formula; symmetry; system; functional; remark; result
(101̄2) CaZnPb surface; #194; -; r2SCAN; -; surface energy σ 0.58 J/m^2
InAl2Sb3; Cc; (010) surface; RPBE; -; RPBE ΔE_ads(*H) 0.55 eV
AgCd₂InSe₄; #121; -; HSE06; -; net magnetic moment μ 0.00 μB/atom
Mg₂GaPN₄; #31; -; an optimally tuned hybrid (PBE-based, with a spin-orbit correction); -; excess of the minimum direct energy gap over E_g as predicted by the optimally tuned hybrid 0.00 eV
(102) FeIn₃ surface; #136; NM calculation; LDA; -; workfunction 4.45 eV
ordered Hf₀.₂₅Ti₀.₇₅; #191; -; r2SCAN+rVV10; -; bulk modulus 105 GPa
Nb₅Te₂; #139; -; rev-vdW-DF2; -; "calculated density 8.15 g/cm3; signed distance to the hull of all other phases (positive above) 21 meV/atom; DOS at E_F 0.96 per eV per atom"
sulvanite-type Cu₃TaSe₄; -; -; r2SCAN; -; "shear modulus μ 24 GPa; Young modulus 60 GPa"
B4C; Cm; -; r2SCAN; -; mean atomic volume 7.2 Å³ per atom
Ba₈Cr₇SbF₄₀; #1; gap: own, wavelength: 589, thickness: 500; r2SCAN+U with independent particles and r2SCAN+U's gap, where absorption reaches 1 per μm; by direct transitions alone, 0.18 eV above the indirect gap; photon energy at which the absorption coefficient reaches 1 μm⁻¹ 3.72 eV
(112̄0) Ca₂Pt₃O₈ surface; #166; -; r2SCAN+rVV10; -; "semilocal IP 5.37 eV; depth of the conduction band minimum below the vacuum level in semilocal DFT 3.95 eV"
La4B6O15; C2/c; -; LDA; -; "average surface energy of the equilibrium crystal shape 0.98 J/m^2; area fraction of the dominant facet family in the Wulff shape 36 %; degree of flatness of the equilibrium particle shape 1.14; elongation of the equilibrium crystal habit 1.389; degree of sphericity of the equilibrium crystal habit 0.87; 5 nm particle formation energy -3.210 eV per atom"
PdPtF₆; #148; -; r2SCAN0; -; E_form -1.68 eV per atom
Cu₂ZnSnSe₂S₂; #42; -; HSE06 with spin-orbit coupling; -; computed electronic band gap 0.81 eV
Hg6Tl2Te; Fmmm; -; r2SCAN; -; mean atomic volume 29.7 Å³ per atom
layered perovskite Sr₂RuO₄; -; face: (0 0 1); PBEsol; -; proportion of the equilibrium crystal habit covered by {001} faces 39.8 %
ordered BaZr₀.₂₅Ti₀.₇₅O₃; #160; -; HSE06; -; mean atomic volume 13.4 Å³ per atom
Hf₅Al₃N; #193; -; r2SCAN; -; "calculated density 10.33 g/cm3; signed distance to the hull of all other phases (positive above) 50 meV/atom; energy of cohesion 6.01 eV per atom; DOS at E_F 0.56 per eV per atom"
Cu₂CdSnTeS₃; #8; -; r2SCAN; -; electronic contribution to the dielectric constant from r2SCAN 11.36
Hf₃Si; #86; -; r2SCAN; -; "shear modulus μ 73 GPa; Young modulus 186 GPa"
ScZr₂N₂; #71; -; r2SCAN; -; mean atomic volume 14.5 Å³ per atom
LiCaN; #62; -; r2SCAN+rVV10; -; "calculated density 2.41 g/cm3; signed distance to the hull of all other phases (positive above) -41 meV/atom; energy of cohesion 3.69 eV per atom"
(100) Li₃Ni₄SbO₈ surface; #12; -; r2SCAN+U; may be polar; surface energy σ 1.27 J/m^2
(101̄0) Ti₂CAs surface; #194; -; r2SCAN; -; non-dissociative H₂ adsorption energy with the r2SCAN functional -0.16 eV